r2SCAN predicts that hexagonal CaAu9Bi2 intermetallic (space group No. 194) has an optical reflectivity R at 450 nm of 51 %, an optical reflectivity R at 550 nm of 54 %, an optical reflectivity R at 633 nm of 58 % and an optical reflectivity R at 650 nm of 58 %.
r2SCAN predicts that Ca2IrPd3Sb4 (space group P-4m2) has an optical reflectivity R at 450 nm of 35 %, an optical reflectivity R at 550 nm of 41 %, an optical reflectivity R at 633 nm of 60 % and an optical reflectivity R at 650 nm of 62 %.
r2SCAN gives tetragonal Sc2CoGa8 intermetallic (space group No. 123) an optical reflectivity R at 450 nm of 60 %, an optical reflectivity R at 550 nm of 64 %, an optical reflectivity R at 633 nm of 61 % and an optical reflectivity R at 650 nm of 61 %.
r2SCAN predicts that monoclinic La2Ag2Ga intermetallic (space group No. 12) has an optical reflectivity R at 450 nm of 50 %, an optical reflectivity R at 550 nm of 56 %, an optical reflectivity R at 633 nm of 60 % and an optical reflectivity R at 650 nm of 60 %.